DFT results

| Formula | Space group | System | Theory | Remark | Result |
|---|---|---|---|---|---|
| Y2Pt3Pd3 | Pmmm | +3% biaxial strain in the (001) plane | WC | - | near-Fermi-level density of states (DOS, window half-width ≈ 0.2 eV) 0.716 states/eV per atom |
| ScSe3 | Cmcm | -2.4% uniaxial strain along [010] | DFT (LDA) | - | near-Fermi-level density of states (DOS, window half-width ≈ 0.2 eV) 0.214 states/eV per atom |
| Ga | Pm-3n | - | DFT-HSE06 | doubtful: the k-mesh, or the interpolation on it, may be too coarse | near-Fermi-level density of states (DOS, window half-width ≈ 0.2 eV) 0.406 states/eV per atom |
| V3Zn2 | I4/mmm | - | N12 | - | near-Fermi-level density of states (DOS, window half-width ≈ 0.2 eV) 0.842 states/eV per atom; stiffness matrix element C11 251.8 GPa; stiffness matrix element C12 101.9 GPa; stiffness matrix element C13 107.7 GPa; stiffness matrix element C33 252.9 GPa; stiffness matrix element C44 118.9 GPa |